First-principles data

optB88-vdW predicts that the tetragonal ScZr₃Cu₄(110) surface (P4/mmm) (t_film = 9.1 Å) (remark: doubtful: it includes the strain energy of another functional's geometry) has a surface energy of 1.62 J m-2.